Relaxed structures from a DFT study of Ru(EtCp)2 adsorbed on hydroxylated bixbyite In2O3(111), with 3.4 bridging OH per nm²

They can include metastable forms and reference structures, such as a clean host or a free molecule. Learned potentials proposed many of the starting structures, and made any amorphous part.

A slab (C14H30In48O78Ru), relaxed in r2SCAN+rVV10 with the first 49 atoms held:
171
Lattice="14.3236 0 0 -7.1618 12.4046 0 0 0 35" pbc="T T F"
H 4.276 0.312 5.001
H 11.913 3.546 5
H 5.291 8.563 5
H 0.086 6.326 5.257
H -1.729 9.163 5.256
H 1.632 9.319 5.257
O 4.125 0.157 5.938
O 12.12 3.493 5.937
O 5.232 8.755 5.94
O -0.043 6.332 6.211
O 1.694 9.202 6.211
O -1.659 9.272 6.21
O 3.449 5.996 6.622
O -3.696 6.417 6.621
O 0.241 12.394 6.621
O 8.838 3.029 6.812
O 5.363 3.233 6.812
O 7.277 6.14 6.812
O 10.528 0.131 6.859
O 2.008 3.218 6.858
O 8.942 9.053 6.859
In -1.904 5.331 7.169
In 3.492 8.091 7.17
In -1.595 11.385 7.169
In 3.666 1.933 7.328
In 7.031 1.986 7.265
In 10.812 2.209 7.328
In 9.084 5.096 7.264
In 5.364 5.319 7.264
In 7 8.26 7.328
In -0.003 8.269 7.389
In 1.7 5.216 7.525
In -3.497 8.32 7.525
In 1.79 11.269 7.525
In 0.347 2.245 7.673
In -5.394 10.978 7.673
In 5.04 11.583 7.672
O 1.87 0.644 7.817
O 12.826 1.298 7.816
O 6.782 10.46 7.818
O -0.257 4.351 8.133
O 3.517 10.007 8.134
O -3.268 10.448 8.133
O 5.279 0.783 8.196
O 11.002 4.181 8.196
O 5.197 7.437 8.195
O -1.653 7.294 8.305
O 1.667 7.327 8.305
O -0.021 10.185 8.306
O 7.312 2.248 9.326
O 5.449 4.945 9.327
O 8.714 5.211 9.327
O 10.553 1.842 9.525
O 3.48 2.341 9.525
O 7.448 8.215 9.527
O 1.941 4.879 9.69
O -3.912 8.28 9.692
O 1.96 11.647 9.69
O -5.558 11.139 9.849
O 5.266 11.647 9.848
O 0.291 2.022 9.85
In 2.057 0.872 10.169
In 5.414 1.285 10.204
In 12.536 1.345 10.17
In 10.5 4.048 10.205
In 5.565 7.071 10.205
In 6.889 10.183 10.171
In -0.001 4.14 10.317
In -3.579 10.332 10.316
In 3.578 10.339 10.308
In 7.16 4.135 10.367
In 8.759 1.2 10.461
In 3.82 4.216 10.458
In 1.783 6.921 10.453
In 8.9 6.985 10.468
In -2.067 7.391 10.455
In 0.267 10.491 10.453
O -0.298 6.248 10.77
O 1.902 9.022 10.757
O -1.606 9.537 10.772
O 5.193 9.037 10.949
O -1.935 3.384 10.95
O -3.264 12.385 10.951
O 6.875 0.057 11.128
O 10.826 5.926 11.131
O 3.766 6.422 11.13
O 5.601 3.042 11.377
O 8.886 3.321 11.373
O 6.988 6.029 11.382
O 12.647 0.94 12.317
O 1.652 0.977 12.316
O 7.184 10.484 12.316
O 9.134 0.844 12.465
O 0.263 3.955 12.5
O 3.329 4.066 12.459
O 9.006 7.483 12.473
O -3.879 10.203 12.501
O 3.613 10.663 12.491
O 1.491 6.977 12.787
O -1.888 7.614 12.76
O 0.385 10.217 12.763
In 2.121 9.082 12.924
In -0.368 6.048 12.954
In -1.761 9.674 12.956
In -1.697 3.052 13.112
In 5.365 9.412 13.11
In -3.665 12.34 13.111
In 7.161 12.403 13.213
In 7.329 0.005 13.315
In 3.503 6.049 13.313
In 10.64 6.337 13.331
In 8.962 2.947 13.447
In 5.237 3.164 13.449
In 10.834 0.172 13.469
In 1.894 2.929 13.456
In 7.283 6.289 13.457
In 8.754 9.293 13.478
O -2.019 5.047 13.777
O 3.783 8.14 13.781
O -1.775 11.599 13.787
O 7.051 2.113 13.894
O 8.949 5.035 13.884
O 5.465 5.235 13.907
O 3.679 1.835 14.043
O 6.903 8.302 14.047
O 10.89 2.26 14.053
O 0.035 1.939 14.406
O -5.501 11.402 14.414
O 5.462 11.461 14.41
O 2.185 4.79 14.696
O -4.191 8.04 14.702
O 1.92 11.878 14.711
H 0.231 9.311 14.868
H 0.543 6.624 15.287
H -0.099 1.966 15.36
H 5.531 11.339 15.363
H -5.442 11.521 15.368
H -3.702 8.233 15.508
C -0.351 8.68 15.525
H 2.43 4.73 15.624
H 1.841 12.147 15.631
C -0.218 7.263 15.727
H 0.016 4.401 16.016
H 3.201 7.404 16.056
C -1.36 9.162 16.421
H -1.687 10.189 16.497
H -2.29 5.105 16.559
C -1.15 6.863 16.742
H 5.457 6.764 16.796
C -0.298 4.499 17.058
C 3.35 7.145 17.109
H 2.618 9.996 17.055
C -1.464 5.47 17.182
H 3.095 6.086 17.228
C -1.838 8.043 17.172
H 5.098 8.41 17.31
H -0.584 3.511 17.427
C 4.824 7.362 17.453
Ru 0.315 8.317 17.532
H 0.562 4.846 17.636
C 2.189 9.366 17.822
H -2.604 8.069 17.934
C 2.421 7.958 17.954
H -1.828 5.499 18.213
H 5.036 7.094 18.49
C 1.27 9.776 18.837
H 0.899 10.777 18.994
C 1.637 7.507 19.066
H 1.603 6.493 19.435
C 0.925 8.622 19.607
H 0.257 8.601 20.454

A slab (C14H30In48O78Ru), relaxed in r2SCAN+rVV10 with the first 49 atoms held:
171
Lattice="14.3236 0 0 -7.1618 12.4046 0 0 0 35" pbc="T T F"
H 4.276 0.312 5.001
H 11.913 3.546 5
H 5.291 8.563 5
H 0.086 6.326 5.257
H -1.729 9.163 5.256
H 1.632 9.319 5.257
O 4.125 0.157 5.938
O 12.12 3.493 5.937
O 5.232 8.755 5.94
O -0.043 6.332 6.211
O 1.694 9.202 6.211
O -1.659 9.272 6.21
O 3.449 5.996 6.622
O -3.696 6.417 6.621
O 0.241 12.394 6.621
O 8.838 3.029 6.812
O 5.363 3.233 6.812
O 7.277 6.14 6.812
O 10.528 0.131 6.859
O 2.008 3.218 6.858
O 8.942 9.053 6.859
In -1.904 5.331 7.169
In 3.492 8.091 7.17
In -1.595 11.385 7.169
In 3.666 1.933 7.328
In 7.031 1.986 7.265
In 10.812 2.209 7.328
In 9.084 5.096 7.264
In 5.364 5.319 7.264
In 7 8.26 7.328
In -0.003 8.269 7.389
In 1.7 5.216 7.525
In -3.497 8.32 7.525
In 1.79 11.269 7.525
In 0.347 2.245 7.673
In -5.394 10.978 7.673
In 5.04 11.583 7.672
O 1.87 0.644 7.817
O 12.826 1.298 7.816
O 6.782 10.46 7.818
O -0.257 4.351 8.133
O 3.517 10.007 8.134
O -3.268 10.448 8.133
O 5.279 0.783 8.196
O 11.002 4.181 8.196
O 5.197 7.437 8.195
O -1.653 7.294 8.305
O 1.667 7.327 8.305
O -0.021 10.185 8.306
O 7.311 2.246 9.327
O 5.445 4.945 9.328
O 8.718 5.21 9.326
O 10.551 1.843 9.527
O 3.478 2.341 9.526
O 7.448 8.219 9.524
O 1.942 4.885 9.69
O -3.907 8.279 9.69
O 1.958 11.645 9.688
O 0.293 2.022 9.847
O -5.56 11.138 9.85
O 5.261 11.645 9.846
In 2.055 0.872 10.173
In 5.412 1.281 10.207
In 12.538 1.344 10.164
In 10.502 4.047 10.206
In 5.561 7.072 10.206
In 6.886 10.186 10.173
In 0.004 4.14 10.312
In -3.581 10.331 10.315
In 3.574 10.333 10.31
In 7.156 4.135 10.363
In 8.755 1.197 10.457
In 3.817 4.214 10.464
In 1.787 6.928 10.456
In 8.9 6.987 10.458
In -2.061 7.393 10.453
In 0.266 10.489 10.455
O -0.294 6.254 10.773
O 1.889 9.027 10.774
O -1.604 9.529 10.776
O -1.928 3.388 10.94
O 5.195 9.037 10.95
O -3.268 12.38 10.951
O 6.869 0.044 11.132
O 10.842 5.928 11.132
O 3.763 6.424 11.134
O 5.601 3.038 11.378
O 8.883 3.332 11.372
O 6.996 6.034 11.372
O 12.652 0.935 12.303
O 1.648 0.978 12.317
O 7.18 10.486 12.32
O 9.117 0.843 12.458
O 0.271 3.954 12.496
O 3.327 4.065 12.462
O 9.022 7.485 12.46
O -3.879 10.193 12.498
O 3.606 10.66 12.481
O 1.487 6.987 12.807
O -1.876 7.624 12.808
O 0.369 10.207 12.811
In -0.351 6.043 12.947
In 2.109 9.089 12.956
In -1.762 9.69 12.955
In -1.678 3.051 13.094
In 5.362 9.415 13.115
In -3.677 12.339 13.115
In -0.003 0.003 13.229
In 7.325 0.005 13.332
In 3.51 6.055 13.33
In 10.649 6.346 13.321
In 10.831 0.171 13.436
In 8.948 2.953 13.439
In 7.286 6.287 13.446
In 1.896 2.926 13.472
In 5.227 3.166 13.452
In 8.749 9.295 13.467
O -2.002 5.053 13.778
O 3.786 8.145 13.776
O -1.785 11.611 13.781
O 7.047 2.121 13.899
O 8.963 5.049 13.907
O 5.48 5.234 13.882
O 3.677 1.831 14.046
O 10.887 2.278 13.985
O 6.913 8.297 14.043
O 0.025 1.936 14.408
O -5.498 11.405 14.409
O 5.449 11.464 14.4
O 2.26 4.779 14.68
O -4.136 8.106 14.725
O 1.941 11.923 14.695
H -0.17 1.994 15.358
H 5.473 11.38 15.36
H -5.425 11.529 15.361
H -0.127 4.294 15.563
H 2.201 4.87 15.634
H -4.368 7.899 15.636
H 1.907 12.058 15.647
H -0.411 7.047 15.684
H 11.886 1.443 15.766
H -1.824 8.058 16.024
H 10.344 3.707 16.107
H -2.472 5.683 16.208
C -1.123 7.344 16.462
H 9.142 2.561 16.65
C -0.073 4.285 16.64
C 11.907 1.507 16.844
C 9.952 3.217 17.002
C -1.86 6.116 17.005
H 1.606 2.856 17.096
H -0.549 7.843 17.246
C 0.839 3.532 17.45
H 8.667 4.892 17.443
H 13.525 0.088 17.505
C -0.897 5.082 17.492
C 11.032 2.361 17.59
C 12.76 0.81 17.757
H -2.528 6.414 17.817
Ru -1.205 2.951 17.933
C 9.376 4.247 17.962
H 10.168 4.872 18.379
H 8.85 3.773 18.794
C 0.57 3.854 18.816
C -0.497 4.805 18.839
C 11.362 2.187 18.973
C 12.422 1.234 19.078
H 1.086 3.455 19.675
H -0.929 5.25 19.724
H 10.891 2.693 19.802
H 12.881 0.892 19.993

A slab (C14H30In48O78Ru), relaxed in r2SCAN+rVV10 with the first 49 atoms held:
171
Lattice="14.3236 0 0 -7.1618 12.4046 0 0 0 35" pbc="T T F"
H 4.276 0.312 5.001
H 11.913 3.546 5
H 5.291 8.563 5
H 0.086 6.326 5.257
H -1.729 9.163 5.256
H 1.632 9.319 5.257
O 4.125 0.157 5.938
O 12.12 3.493 5.937
O 5.232 8.755 5.94
O -0.043 6.332 6.211
O 1.694 9.202 6.211
O -1.659 9.272 6.21
O 3.449 5.996 6.622
O -3.696 6.417 6.621
O 0.241 12.394 6.621
O 8.838 3.029 6.812
O 5.363 3.233 6.812
O 7.277 6.14 6.812
O 10.528 0.131 6.859
O 2.008 3.218 6.858
O 8.942 9.053 6.859
In -1.904 5.331 7.169
In 3.492 8.091 7.17
In -1.595 11.385 7.169
In 3.666 1.933 7.328
In 7.031 1.986 7.265
In 10.812 2.209 7.328
In 9.084 5.096 7.264
In 5.364 5.319 7.264
In 7 8.26 7.328
In -0.003 8.269 7.389
In 1.7 5.216 7.525
In -3.497 8.32 7.525
In 1.79 11.269 7.525
In 0.347 2.245 7.673
In -5.394 10.978 7.673
In 5.04 11.583 7.672
O 1.87 0.644 7.817
O 12.826 1.298 7.816
O 6.782 10.46 7.818
O -0.257 4.351 8.133
O 3.517 10.007 8.134
O -3.268 10.448 8.133
O 5.279 0.783 8.196
O 11.002 4.181 8.196
O 5.197 7.437 8.195
O -1.653 7.294 8.305
O 1.667 7.327 8.305
O -0.021 10.185 8.306
O 7.313 2.247 9.329
O 5.449 4.944 9.328
O 8.719 5.21 9.329
O 10.55 1.844 9.525
O 3.479 2.343 9.525
O 7.449 8.216 9.525
O 1.94 4.879 9.691
O -3.908 8.277 9.689
O 1.96 11.647 9.69
O 0.289 2.021 9.847
O -5.56 11.139 9.848
O 5.264 11.648 9.847
In 2.056 0.874 10.166
In 5.415 1.283 10.206
In 12.535 1.346 10.169
In 10.499 4.049 10.206
In 5.562 7.069 10.205
In 6.887 10.184 10.166
In -0.002 4.138 10.314
In -3.582 10.33 10.31
In 3.577 10.341 10.312
In 7.159 4.134 10.369
In 8.76 1.201 10.464
In 3.818 4.216 10.466
In 1.787 6.922 10.453
In 8.901 6.986 10.463
In -2.06 7.389 10.455
In 0.268 10.488 10.454
O -0.298 6.249 10.777
O 1.9 9.025 10.761
O -1.607 9.527 10.769
O -1.936 3.386 10.947
O 5.193 9.038 10.943
O -3.265 12.382 10.947
O 6.876 0.05 11.131
O 10.842 5.93 11.135
O 3.767 6.417 11.13
O 5.594 3.042 11.376
O 8.886 3.331 11.381
O 6.995 6.034 11.377
O 12.647 0.94 12.313
O 1.649 0.983 12.309
O 7.181 10.483 12.312
O 9.14 0.852 12.464
O 0.263 3.943 12.491
O 3.325 4.067 12.472
O 9.026 7.485 12.465
O -3.879 10.194 12.489
O 3.614 10.664 12.495
O 1.496 6.977 12.78
O -1.864 7.625 12.82
O 0.37 10.2 12.779
In 2.12 9.079 12.932
In -1.768 9.691 12.943
In -0.34 6.032 12.96
In -1.696 3.053 13.107
In 5.368 9.409 13.104
In -3.681 12.342 13.106
In 14.321 0.001 13.208
In 7.334 0.005 13.319
In 3.499 6.052 13.329
In 10.651 6.343 13.327
In 10.832 0.176 13.478
In 1.89 2.931 13.47
In 8.961 2.946 13.457
In 5.23 3.163 13.451
In 7.282 6.283 13.451
In 8.75 9.296 13.463
O -2.003 5.055 13.779
O 3.795 8.138 13.761
O -1.788 11.613 13.776
O 7.044 2.119 13.884
O 8.96 5.047 13.898
O 5.469 5.234 13.892
O 10.895 2.27 14.042
O 6.915 8.298 14.044
O 3.672 1.831 14.053
O 0.033 1.937 14.408
O -5.496 11.411 14.389
O 5.461 11.465 14.412
O 2.153 4.798 14.686
O -4.134 8.125 14.721
O 1.885 11.992 14.691
H 0.398 9.007 14.842
H -5.395 11.54 15.339
H -0.102 1.938 15.361
H 5.542 11.356 15.366
H 2.27 4.819 15.64
H -4.333 7.952 15.646
H 1.751 11.62 15.572
H -1.892 7.85 15.8
C 0.743 8.744 15.834
H -1.043 6.326 15.871
H 2.753 9.739 15.996
H -1.015 12.147 15.956
H -2.992 10.212 16.226
C -1.274 7.228 16.456
C 1.957 9.176 16.459
H 3.255 0.042 16.803
C -0.002 7.949 16.763
C -0.818 11.826 16.97
C -3.038 10.509 17.279
H -5.104 11.197 17.26
H -3.017 6.348 17.388
H 8.283 0.404 17.501
Ru 0.24 9.991 17.53
C -4.103 11.595 17.462
C -2.073 6.81 17.683
C -1.695 10.987 17.727
C 1.958 8.662 17.79
H -3.319 9.62 17.849
C 0.301 12.168 17.788
C 0.756 7.915 17.978
H -1.527 6.077 18.281
H -2.286 7.669 18.322
H 2.737 8.807 18.523
H -4.111 11.969 18.488
H 0.467 7.407 18.885
C -1.107 10.818 19.024
C 0.124 11.542 19.061
H -1.529 10.241 19.834
H 0.797 11.61 19.901

A slab (C14H30In48O78Ru), relaxed in r2SCAN+rVV10 with the first 49 atoms held:
171
Lattice="14.3236 0 0 -7.1618 12.4046 0 0 0 35" pbc="T T F"
H 4.276 0.312 5.001
H 11.913 3.546 5
H 5.291 8.563 5
H 0.086 6.326 5.257
H -1.729 9.163 5.256
H 1.632 9.319 5.257
O 4.125 0.157 5.938
O 12.12 3.493 5.937
O 5.232 8.755 5.94
O -0.043 6.332 6.211
O 1.694 9.202 6.211
O -1.659 9.272 6.21
O 3.449 5.996 6.622
O -3.696 6.417 6.621
O 0.241 12.394 6.621
O 8.838 3.029 6.812
O 5.363 3.233 6.812
O 7.277 6.14 6.812
O 10.528 0.131 6.859
O 2.008 3.218 6.858
O 8.942 9.053 6.859
In -1.904 5.331 7.169
In 3.492 8.091 7.17
In -1.595 11.385 7.169
In 3.666 1.933 7.328
In 7.031 1.986 7.265
In 10.812 2.209 7.328
In 9.084 5.096 7.264
In 5.364 5.319 7.264
In 7 8.26 7.328
In -0.003 8.269 7.389
In 1.7 5.216 7.525
In -3.497 8.32 7.525
In 1.79 11.269 7.525
In 0.347 2.245 7.673
In -5.394 10.978 7.673
In 5.04 11.583 7.672
O 1.87 0.644 7.817
O 12.826 1.298 7.816
O 6.782 10.46 7.818
O -0.257 4.351 8.133
O 3.517 10.007 8.134
O -3.268 10.448 8.133
O 5.279 0.783 8.196
O 11.002 4.181 8.196
O 5.197 7.437 8.195
O -1.653 7.294 8.305
O 1.667 7.327 8.305
O -0.021 10.185 8.306
O 7.312 2.246 9.328
O 5.448 4.943 9.327
O 8.719 5.212 9.329
O 10.552 1.843 9.524
O 3.48 2.344 9.524
O 7.449 8.217 9.523
O 1.94 4.882 9.69
O -3.905 8.279 9.691
O 1.959 11.646 9.689
O 0.29 2.022 9.847
O -5.558 11.139 9.847
O 5.261 11.649 9.847
In 2.055 0.874 10.162
In 5.417 1.284 10.204
In 12.536 1.346 10.169
In 10.503 4.052 10.207
In 5.563 7.07 10.205
In 6.887 10.185 10.166
In 0 4.139 10.313
In -3.582 10.33 10.312
In 3.574 10.339 10.313
In 7.16 4.135 10.368
In 8.761 1.2 10.461
In 3.817 4.217 10.462
In 1.785 6.927 10.455
In 8.9 6.987 10.463
In -2.057 7.39 10.458
In 0.268 10.489 10.453
O -0.291 6.252 10.78
O 1.888 9.027 10.777
O -1.602 9.529 10.774
O -1.934 3.387 10.948
O 5.191 9.04 10.938
O -3.265 12.383 10.938
O 6.875 0.046 11.131
O 10.842 5.933 11.136
O 3.761 6.422 11.128
O 5.599 3.04 11.377
O 8.888 3.324 11.371
O 6.989 6.031 11.378
O 12.648 0.943 12.313
O 1.649 0.983 12.306
O 7.183 10.488 12.306
O 9.134 0.844 12.463
O 0.267 3.944 12.49
O 3.328 4.071 12.465
O 9.011 7.486 12.46
O -3.877 10.204 12.494
O 3.608 10.667 12.49
O 1.493 6.98 12.815
O -1.851 7.625 12.818
O 0.372 10.207 12.816
In -1.761 9.692 12.948
In -0.341 6.025 12.962
In 2.112 9.088 12.956
In -1.695 3.054 13.112
In 5.369 9.418 13.098
In -3.682 12.35 13.09
In 14.322 0 13.212
In 7.333 0.009 13.321
In 3.506 6.052 13.324
In 10.644 6.344 13.332
In 8.964 2.951 13.446
In 5.237 3.167 13.45
In 10.837 0.176 13.468
In 1.893 2.932 13.466
In 7.286 6.293 13.455
In 8.753 9.293 13.473
O 3.799 8.14 13.749
O -2.008 5.054 13.774
O -1.787 11.622 13.765
O 7.054 2.118 13.892
O 8.954 5.039 13.881
O 5.471 5.235 13.894
O 3.679 1.834 14.039
O 10.891 2.266 14.044
O 6.906 8.306 14.037
O 0.033 1.942 14.403
O -5.511 11.409 14.398
O 5.462 11.464 14.404
O 2.18 4.777 14.698
O -4.207 8.04 14.688
O 1.927 11.901 14.707
H -1.316 7.627 15.217
H -0.097 1.947 15.357
H 5.535 11.34 15.356
H -5.408 11.515 15.352
H -3.774 8.24 15.531
H -3.187 10.774 15.524
H 2.342 4.748 15.646
H 1.858 12.086 15.648
H 0.691 9.434 15.733
H 1.893 7.202 15.85
H 4.895 1.188 16.172
H 2.992 8.536 16.187
H -0.673 11.671 16.165
C -1.281 7.568 16.298
H 6.51 1.71 16.643
C 2.111 8.009 16.555
C -3.226 10.648 16.596
C 0.903 8.939 16.69
H -3.05 6.272 16.763
C 5.66 1.095 16.947
H -5.089 9.437 16.971
C -2.212 6.855 17.116
C -0.306 8.19 17.141
C -1.085 12.036 17.111
H 1.127 9.743 17.399
C -4.217 9.946 17.358
H 2.352 7.553 17.518
C -2.239 11.169 17.492
Ru -2.273 8.987 17.629
H 5.257 1.491 17.882
H -0.299 11.945 17.868
C -1.814 7.027 18.475
C -0.642 7.845 18.491
C -3.841 10.028 18.735
C -2.629 10.78 18.814
H -2.311 6.611 19.338
H -0.097 8.156 19.37
H -4.379 9.598 19.565
H -2.088 11.016 19.718

A slab (C14H30In48O78Ru), relaxed in r2SCAN+rVV10 with the first 49 atoms held:
171
Lattice="14.3236 0 0 -7.1618 12.4046 0 0 0 35" pbc="T T F"
H 4.276 0.312 5.001
H 11.913 3.546 5
H 5.291 8.563 5
H 0.086 6.326 5.257
H -1.729 9.163 5.256
H 1.632 9.319 5.257
O 4.125 0.157 5.938
O 12.12 3.493 5.937
O 5.232 8.755 5.94
O -0.043 6.332 6.211
O 1.694 9.202 6.211
O -1.659 9.272 6.21
O 3.449 5.996 6.622
O -3.696 6.417 6.621
O 0.241 12.394 6.621
O 8.838 3.029 6.812
O 5.363 3.233 6.812
O 7.277 6.14 6.812
O 10.528 0.131 6.859
O 2.008 3.218 6.858
O 8.942 9.053 6.859
In -1.904 5.331 7.169
In 3.492 8.091 7.17
In -1.595 11.385 7.169
In 3.666 1.933 7.328
In 7.031 1.986 7.265
In 10.812 2.209 7.328
In 9.084 5.096 7.264
In 5.364 5.319 7.264
In 7 8.26 7.328
In -0.003 8.269 7.389
In 1.7 5.216 7.525
In -3.497 8.32 7.525
In 1.79 11.269 7.525
In 0.347 2.245 7.673
In -5.394 10.978 7.673
In 5.04 11.583 7.672
O 1.87 0.644 7.817
O 12.826 1.298 7.816
O 6.782 10.46 7.818
O -0.257 4.351 8.133
O 3.517 10.007 8.134
O -3.268 10.448 8.133
O 5.279 0.783 8.196
O 11.002 4.181 8.196
O 5.197 7.437 8.195
O -1.653 7.294 8.305
O 1.667 7.327 8.305
O -0.021 10.185 8.306
O 7.314 2.252 9.323
O 5.447 4.944 9.325
O 8.714 5.211 9.324
O 10.554 1.845 9.525
O 3.479 2.34 9.524
O 7.445 8.219 9.524
O 1.937 4.881 9.691
O -3.909 8.281 9.689
O 1.964 11.645 9.69
O 0.291 2.023 9.852
O -5.559 11.138 9.851
O 5.259 11.646 9.852
In 2.056 0.871 10.169
In 5.412 1.284 10.203
In 12.537 1.345 10.169
In 10.502 4.047 10.204
In 5.558 7.073 10.204
In 6.885 10.186 10.169
In -0.001 4.143 10.322
In -3.579 10.331 10.314
In 3.57 10.331 10.324
In 7.159 4.136 10.363
In 8.759 1.202 10.452
In 3.817 4.216 10.453
In 1.783 6.923 10.457
In 8.899 6.987 10.453
In -2.063 7.39 10.453
In 0.276 10.491 10.454
O -0.298 6.251 10.784
O 1.898 9.015 10.783
O -1.6 9.534 10.763
O -1.933 3.386 10.953
O 5.193 9.039 10.951
O -3.265 12.381 10.951
O 6.877 0.062 11.121
O 10.832 5.927 11.125
O 3.765 6.418 11.129
O 5.604 3.039 11.374
O 8.886 3.336 11.374
O 6.988 6.032 11.373
O 12.649 0.943 12.316
O 1.653 0.977 12.316
O 7.182 10.482 12.316
O 9.141 0.857 12.452
O 0.263 3.957 12.513
O 3.328 4.059 12.45
O 9.013 7.488 12.453
O -3.867 10.192 12.502
O 3.597 10.653 12.513
O 1.492 6.956 12.801
O -1.897 7.625 12.777
O 0.389 10.244 12.751
In -1.738 9.688 12.936
In -0.364 6.056 12.973
In 2.089 9.062 12.979
In -1.693 3.061 13.114
In 5.356 9.406 13.113
In -3.666 12.336 13.112
In 7.161 12.403 13.213
In 7.336 0.022 13.306
In 3.504 6.04 13.32
In 10.637 6.345 13.312
In 8.966 2.958 13.444
In 5.236 3.16 13.443
In 7.275 6.287 13.443
In 10.838 0.178 13.458
In 1.899 2.924 13.459
In 8.751 9.295 13.459
O -2.019 5.064 13.782
O 3.792 8.123 13.772
O -1.77 11.614 13.778
O 7.059 2.123 13.899
O 8.951 5.053 13.897
O 5.471 5.226 13.896
O 3.685 1.829 14.047
O 10.893 2.273 14.046
O 6.911 8.298 14.047
O 0.035 1.938 14.411
O -5.495 11.405 14.404
O 5.468 11.465 14.407
O 2.249 4.738 14.722
O -4.168 8.095 14.748
O 1.934 11.96 14.734
H -0.854 10.022 15.299
H -0.097 1.941 15.365
H 5.53 11.346 15.361
H -5.42 11.514 15.358
H 2.553 4.625 15.628
H -4.519 7.835 15.606
C -0.356 9.097 15.572
H 1.796 9.729 15.634
H 1.859 12.35 15.611
C 1.06 8.941 15.759
H -0.073 4.875 15.883
H -2.043 7.658 15.869
C -0.983 7.86 15.927
C 1.29 7.615 16.248
C 0.032 6.938 16.349
H 2.261 7.2 16.473
H -0.106 11.813 16.502
H 6.099 0.853 16.831
C -0.21 5.519 16.76
H -1.259 5.417 17.051
C 6.658 0.041 17.298
H 1.754 5.121 17.611
Ru 0.02 8.722 17.652
H -2.284 11.301 17.684
H 7.5 0.482 17.838
C 0.699 5.037 17.882
H 0.501 3.991 18.126
C -1.39 11.625 18.226
H 0.551 5.638 18.781
C -0.728 10.412 18.805
H 1.448 10.943 18.88
H -1.745 12.259 19.049
H -2.459 9.037 19.144
C 0.665 10.228 19.084
C -1.397 9.214 19.22
C -0.428 8.305 19.746
C 0.851 8.933 19.658
H 1.792 8.51 19.977
H -0.632 7.326 20.152

The free adsorbate (C14H18Ru), relaxed in r2SCAN+rVV10:
33
C14H18Ru
Ru -0.967 -0.663 0.339
C 0.017 -2.074 -0.99
C 0.996 -1.48 -0.13
C 2.214 -0.731 -0.561
C 3.407 -1.659 -0.793
C 0.645 -1.832 1.214
C -0.54 -2.63 1.181
C -0.929 -2.78 -0.185
H 0.003 -1.998 -2.067
H 1.991 -0.178 -1.477
H 2.471 0.014 0.198
H 3.657 -2.204 0.119
H 4.289 -1.096 -1.105
H 3.181 -2.395 -1.567
H 1.191 -1.544 2.1
H -1.049 -3.048 2.035
H -1.785 -3.33 -0.545
C -1.347 1.16 1.458
C -0.964 1.502 0.12
C 0.182 2.374 -0.276
C -0.214 3.851 -0.332
C -1.948 0.939 -0.755
C -2.922 0.254 0.034
C -2.549 0.392 1.406
H -0.81 1.442 2.352
H 1.001 2.238 0.436
H 0.561 2.056 -1.251
H -0.573 4.194 0.64
H -1.017 4.008 -1.055
H 0.632 4.474 -0.624
H -1.951 1.025 -1.832
H -3.788 -0.271 -0.339
H -3.083 -0.012 2.252
